First-principles data

According to transition-state theory with Eckart tunneling on PBE0-D3(BJ)//ωB97X-D3(BJ), the gas-phase ligand exchange Ir(acac)(CO)2 + Al(CH3)3 → Ir(CH3)(CO)2 + Al(acac)(CH3)2 (acac: acetylacetonate) (remark: not checked against measurements; overstated, as the saddle lies below the reactants) has a log₁₀ of the second-order rate constant (cm³ molecule⁻¹ s⁻¹) in the infinite-pressure limit at 100 °C of -15.2, a log₁₀ of the second-order rate constant (cm³ molecule⁻¹ s⁻¹) in the infinite-pressure limit at 200 °C of -15.2, a log₁₀ of the second-order rate constant (cm³ molecule⁻¹ s⁻¹) in the infinite-pressure limit at 300 °C of -15.1 and a log₁₀ of the second-order rate constant (cm³ molecule⁻¹ s⁻¹) in the infinite-pressure limit at 400 °C of -15.1.

At the transition-state theory with Eckart tunneling on ωB97M-V//ωB97X-D3(BJ) level, the gas-phase reaction CH3CH2OH + cyclo[NHSiH2NHSiH2] → CH3CH2OSiH2NHSiH2NH2 (second reactant: a molecular model of a silazane ring of two Si; surface modeled: silicon nitride) (remark: not checked against measurements; a structure keeps a stray imaginary mode) shows a log₁₀ of the second-order rate constant (cm³ molecule⁻¹ s⁻¹) in the infinite-pressure limit at 100 °C of -19.9, a log₁₀ of the second-order rate constant (cm³ molecule⁻¹ s⁻¹) in the infinite-pressure limit at 200 °C of -18.9, a log₁₀ of the second-order rate constant (cm³ molecule⁻¹ s⁻¹) in the infinite-pressure limit at 300 °C of -18.3 and a log₁₀ of the second-order rate constant (cm³ molecule⁻¹ s⁻¹) in the infinite-pressure limit at 400 °C of -17.8.

At the transition-state theory with Eckart tunneling on r²SCAN-D4//ωB97X-D3(BJ) level, the formation of Mo(OH)2Cl4 from MoOCl4 and H2O via gas-phase addition (remark: not checked against measurements; may be far slower at low pressure) shows a log₁₀ of the second-order rate constant (cm³ molecule⁻¹ s⁻¹) in the infinite-pressure limit at 100 °C of -26.1, a log₁₀ of the second-order rate constant (cm³ molecule⁻¹ s⁻¹) in the infinite-pressure limit at 200 °C of -23.5, a log₁₀ of the second-order rate constant (cm³ molecule⁻¹ s⁻¹) in the infinite-pressure limit at 300 °C of -21.7 and a log₁₀ of the second-order rate constant (cm³ molecule⁻¹ s⁻¹) in the infinite-pressure limit at 400 °C of -20.4.

At the transition-state theory with Eckart tunneling on PBE0-D3(BJ)//ωB97X-D3(BJ) level, the gas-phase protolysis TiCpCl3 + CH3OH → Ti(CH3O)CpCl2 + HCl (remark: the same calculation in ωB97M-V missed its lab check on rates) shows a log₁₀ of the second-order rate constant (cm³ molecule⁻¹ s⁻¹) in the infinite-pressure limit at 100 °C of -20.0, a log₁₀ of the second-order rate constant (cm³ molecule⁻¹ s⁻¹) in the infinite-pressure limit at 200 °C of -19.1, a log₁₀ of the second-order rate constant (cm³ molecule⁻¹ s⁻¹) in the infinite-pressure limit at 300 °C of -18.4 and a log₁₀ of the second-order rate constant (cm³ molecule⁻¹ s⁻¹) in the infinite-pressure limit at 400 °C of -18.0.

At the transition-state theory with Eckart tunneling on CCSD(T)//ωB97X-D3(BJ) level, the gas-phase oxidative addition of NH3 to Pt(CH2CHCH2)2 to form PtH(CH2CHCH2)2(NH2) (remark: the same calculation in ωB97M-V missed its lab check on rates; may be far slower at low pressure; its basis overbinds saddles with such heavy atoms, so the barrier is probably too low) shows a log₁₀ of the second-order rate constant (cm³ molecule⁻¹ s⁻¹) in the infinite-pressure limit at 100 °C of -36.7, a log₁₀ of the second-order rate constant (cm³ molecule⁻¹ s⁻¹) in the infinite-pressure limit at 200 °C of -31.6, a log₁₀ of the second-order rate constant (cm³ molecule⁻¹ s⁻¹) in the infinite-pressure limit at 300 °C of -28.3 and a log₁₀ of the second-order rate constant (cm³ molecule⁻¹ s⁻¹) in the infinite-pressure limit at 400 °C of -25.9.

According to transition-state theory with Eckart tunneling on ωB97M-V//ωB97X-D3(BJ), the gas-phase silylation WH2Cp2 + SiH2Cl2 → WH(SiHCl2)Cp2 + H2 (remark: not checked against measurements) has a log₁₀ of the second-order rate constant (cm³ molecule⁻¹ s⁻¹) in the infinite-pressure limit at 100 °C of -35.4, a log₁₀ of the second-order rate constant (cm³ molecule⁻¹ s⁻¹) in the infinite-pressure limit at 200 °C of -31.3, a log₁₀ of the second-order rate constant (cm³ molecule⁻¹ s⁻¹) in the infinite-pressure limit at 300 °C of -28.5 and a log₁₀ of the second-order rate constant (cm³ molecule⁻¹ s⁻¹) in the infinite-pressure limit at 400 °C of -26.5.

At the transition-state theory with Eckart tunneling on ωB97M-V//ωB97X-D3(BJ) level, the gas-phase protolysis NiCp2 + HCOOH → Ni(HCOO)Cp + CpH (remark: this method missed its lab check on rates) shows a log₁₀ of the second-order rate constant (cm³ molecule⁻¹ s⁻¹) in the infinite-pressure limit at 100 °C of -23.3, a log₁₀ of the second-order rate constant (cm³ molecule⁻¹ s⁻¹) in the infinite-pressure limit at 200 °C of -21.4, a log₁₀ of the second-order rate constant (cm³ molecule⁻¹ s⁻¹) in the infinite-pressure limit at 300 °C of -20.0 and a log₁₀ of the second-order rate constant (cm³ molecule⁻¹ s⁻¹) in the infinite-pressure limit at 400 °C of -19.1.

At the transition-state theory with Eckart tunneling on PBE0-D3(BJ)//ωB97X-D3(BJ) level, the gas-phase ligand exchange NbI5 + AlH(CH3)2 → NbHI4 + Al(CH3)2I (remark: not checked against measurements; in ωB97M-V at 300 °C it's limited by collisions, so only an upper bound; overstated, as the saddle lies below the reactants) shows a log₁₀ of the second-order rate constant (cm³ molecule⁻¹ s⁻¹) in the infinite-pressure limit at 100 °C of -9.5, a log₁₀ of the second-order rate constant (cm³ molecule⁻¹ s⁻¹) in the infinite-pressure limit at 200 °C of -9.5, a log₁₀ of the second-order rate constant (cm³ molecule⁻¹ s⁻¹) in the infinite-pressure limit at 300 °C of -9.4 and a log₁₀ of the second-order rate constant (cm³ molecule⁻¹ s⁻¹) in the infinite-pressure limit at 400 °C of -9.4.

According to transition-state theory with Eckart tunneling on PW6B95-D3(BJ)//ωB97X-D3(BJ), the gas-phase formation of Ru(SiH3)Cl(CO)3 and SiH3Cl from RuCl2(CO)3 and Si2H6 by silylation (remark: not checked against measurements; overstated, as the saddle lies below the reactants) has a log₁₀ of the second-order rate constant (cm³ molecule⁻¹ s⁻¹) in the infinite-pressure limit at 100 °C of -12.6, a log₁₀ of the second-order rate constant (cm³ molecule⁻¹ s⁻¹) in the infinite-pressure limit at 200 °C of -13.2, a log₁₀ of the second-order rate constant (cm³ molecule⁻¹ s⁻¹) in the infinite-pressure limit at 300 °C of -13.6 and a log₁₀ of the second-order rate constant (cm³ molecule⁻¹ s⁻¹) in the infinite-pressure limit at 400 °C of -13.9.

According to transition-state theory with Eckart tunneling on PBE0-D3(BJ)//ωB97X-D3(BJ), the gas-phase protolysis MoH2Cp2 + CH3OH → MoH(CH3O)Cp2 + H2 (remark: the same calculation in ωB97M-V missed its lab check on rates) has a log₁₀ of the second-order rate constant (cm³ molecule⁻¹ s⁻¹) in the infinite-pressure limit at 100 °C of -43.9, a log₁₀ of the second-order rate constant (cm³ molecule⁻¹ s⁻¹) in the infinite-pressure limit at 200 °C of -37.7, a log₁₀ of the second-order rate constant (cm³ molecule⁻¹ s⁻¹) in the infinite-pressure limit at 300 °C of -33.5 and a log₁₀ of the second-order rate constant (cm³ molecule⁻¹ s⁻¹) in the infinite-pressure limit at 400 °C of -30.6.

At the transition-state theory with Eckart tunneling on ωB97M-V//ωB97X-D3(BJ) level, the gas-phase abstraction MoO2I2 + SiCl3 → MoO2I + SiCl3I (remark: not checked against measurements; part of the path wasn't followed, so the barrier may be higher; overstated, as the saddle lies below the reactants) shows a log₁₀ of the second-order rate constant (cm³ molecule⁻¹ s⁻¹) in the infinite-pressure limit at 100 °C of -15.1, a log₁₀ of the second-order rate constant (cm³ molecule⁻¹ s⁻¹) in the infinite-pressure limit at 200 °C of -15.1, a log₁₀ of the second-order rate constant (cm³ molecule⁻¹ s⁻¹) in the infinite-pressure limit at 300 °C of -15.1 and a log₁₀ of the second-order rate constant (cm³ molecule⁻¹ s⁻¹) in the infinite-pressure limit at 400 °C of -15.1.

According to transition-state theory with Eckart tunneling on PW6B95-D3(BJ)//ωB97X-D3(BJ), the gas-phase formation of Ga(SiH3)(CH3)2 and SiH3CH3 from Ga(CH3)3 and Si2H6 by silylation (remark: not checked against measurements) has a log₁₀ of the second-order rate constant (cm³ molecule⁻¹ s⁻¹) in the infinite-pressure limit at 100 °C of -33.4, a log₁₀ of the second-order rate constant (cm³ molecule⁻¹ s⁻¹) in the infinite-pressure limit at 200 °C of -29.4, a log₁₀ of the second-order rate constant (cm³ molecule⁻¹ s⁻¹) in the infinite-pressure limit at 300 °C of -26.8 and a log₁₀ of the second-order rate constant (cm³ molecule⁻¹ s⁻¹) in the infinite-pressure limit at 400 °C of -24.9.